First-principles data

According to Boltzmann equation in r²SCAN+rVV10, Cs2 Pd1 Sb2 (Cmcm) (temperature: 300) has a mean phonon thermal conductivity κ_ph at 300 K calculated using r2SCAN with van der Waals corrections of 0.39 W/m-K. At the Boltzmann equation in r²SCAN+rVV10 level, Ba1 Mg2 Sb2 (P-3m1) shows a mean phonon thermal conductivity κ_ph at 300 K calculated using r2SCAN with van der Waals corrections of 7.46 W/m-K. When NaBr (Fm-3m) is measured, the thermal conductivity is 2.5 W/(m K) (273 K, sample pressed at 8000 atm). At the Boltzmann equation in r²SCAN+rVV10 level, rock-salt NaBr shows a mean phonon thermal conductivity κ_ph at 300 K calculated using r2SCAN with van der Waals corrections of 3.72 W/m-K. At the Boltzmann equation in r²SCAN+rVV10 level, antiperovskite Sr3SbN shows a mean phonon thermal conductivity κ_ph at 300 K calculated using r2SCAN with van der Waals corrections of 2.75 W/m-K, a κ_lat along the lowest-conductivity axis (T = 300 K, BTE, r²SCAN) of 2.75 W/m-K, a relative coherence contribution to the lattice thermal conductivity at 300 K (BTE, r2SCAN) of 7 %, a ⟨Γ/ω⟩ (phonon BTE, r2SCAN, 300 K) of 3.5 % and an anisotropy factor κ_lat(max)/κ_lat(min) at T = 300 K from the BTE with the r2SCAN meta-GGA of 1.00. According to Boltzmann equation in r²SCAN+rVV10, Cu1 S2 Sc1 (P3m1) (temperature: 300) has a mean phonon thermal conductivity κ_ph at 300 K calculated using r2SCAN with van der Waals corrections of 4.90 W/m-K. According to Boltzmann equation in r²SCAN+rVV10, Ac1 Br3 (P63/m) (temperature: 300) has a mean phonon thermal conductivity κ_ph at 300 K calculated using r2SCAN with van der Waals corrections of 1.64 W/m-K. At the Boltzmann equation in r²SCAN+rVV10 level, LiBaSb (P63/mmc) shows a mean phonon thermal conductivity κ_ph at 300 K calculated using r2SCAN with van der Waals corrections of 3.75 W/m-K.